{"formula": "KHS (11-20) surface", "sg": "R3m", "case": "thickness t = 7.4 Å", "xc": "HSE06", "electron affinity [eV]": 1.47}
{"formula": "In2GaAlTe4", "sg": "I-42m", "case": "(100) surface, 12.4 Å film", "xc": "HSE06", "electron affinity [eV]": 4.83}
{"formula": "CsK2Br3 (010) surface", "sg": "Immm", "case": "thickness t = 10.3 Å", "xc": "PBEsol", "electron affinity [eV]": 1.51}
{"formula": "Sb2STe2", "sg": "R-3m", "case": "sheet, 2 layers", "xc": "LDA", "electron affinity [eV]": 4.58}
{"formula": "RbSiH3 (001) surface", "sg": "P21/m", "case": "thickness t = 13.2 Å", "xc": "r2SCAN", "electron affinity [eV]": 2.00}
{"formula": "KLiZnTe2 (100) surface", "sg": "C2/m", "case": "thickness t = 6.0 Å", "xc": "HSE12", "electron affinity [eV]": 1.86}
{"formula": "Ca6SeTe5 (010) surface", "sg": "C2/m", "case": "thickness t = 19.8 Å", "xc": "PBEsol", "electron affinity [eV]": 3.20}
{"formula": "stannite CuZn2InS4", "sg": "I-42m", "case": "(100) surface, 13.6 Å film", "xc": "PBEsol", "electron affinity [eV]": 3.84}
{"formula": "ScSbO4 (001) surface", "sg": "P21/c", "case": "thickness t = 7.9 Å", "xc": "HISS", "electron affinity [eV]": 3.82}
{"formula": "WSSe", "sg": "Pmma", "case": "freestanding sheet, 1 layer thick", "xc": "r2SCAN+D3(BJ)", "electron affinity [eV]": 3.79}
{"formula": "ScSe2", "case": "(001) film, about 10 Å thick", "xc": "HSEsol", "electron affinity [eV]": 4.04}
{"formula": "KZnSb (11-20) surface", "sg": "P-6m2", "case": "thickness t = 6.7 Å", "xc": "r2SCAN", "electron affinity [eV]": 2.86}
{"formula": "SrPtWO6 (11-20) surface", "sg": "P312", "case": "thickness t = 7.9 Å", "xc": "HSE06", "remark": "doubtful: a missing or small moment may come from starting with too little spin, or none", "electron affinity [eV]": 5.20}
{"formula": "Hf2SnSe6", "sg": "P-31m", "case": "freestanding sheet, 4-layer stack", "xc": "HSE06+D3", "electron affinity [eV]": 5.58}
{"formula": "ordered In0.4Al0.6P0.4As0.6 (100) surface", "sg": "C2", "case": "thickness t = 18.2 Å", "xc": "HISS", "electron affinity [eV]": 3.23}
{"formula": "orthorhombic YFeO3", "sg": "Pnma", "case": "(001) surface, 10.3 Å film", "xc": "HSE06", "remark": "doubtful: the run may have ended in a false, metastable or unconverged electronic or spin state", "electron affinity [eV]": 2.97}
{"formula": "CsKNa2Te2", "sg": "P-3m1", "case": "(10-10) surface, 4.6 Å film", "xc": "mBEEF", "electron affinity [eV]": 2.17}
{"formula": "BeZn3Se4", "sg": "I-42m", "case": "(100) surface, 8.3 Å film", "xc": "HSE06", "electron affinity [eV]": 4.71}
{"formula": "In5GaAs2Sb4 (100) surface", "sg": "C2", "case": "thickness t = 13.4 Å", "xc": "HSE06", "electron affinity [eV]": 4.14}
{"formula": "YGaN2 (11-20) surface", "sg": "P3m1", "case": "thickness t = 7.0 Å", "xc": "PBEsol", "electron affinity [eV]": 2.25}
{"formula": "CsLiTeCl6 (11-20) surface", "sg": "P312", "case": "thickness t = 6.6 Å", "xc": "WC", "electron affinity [eV]": 4.96}
{"formula": "AgP2VS6", "sg": "P2/c", "case": "freestanding sheet, 1 layer thick", "xc": "r2SCAN+D3(BJ)", "remark": "not the ground state", "electron affinity [eV]": 5.88}
{"formula": "Sr3AsSb (100) surface", "sg": "Pmmn", "case": "thickness t = 9.5 Å", "xc": "mBEEF", "electron affinity [eV]": 2.58}
{"formula": "InAlS2", "sg": "C2/m", "case": "(110) surface, 10.1 Å film", "xc": "LDA", "electron affinity [eV]": 4.47}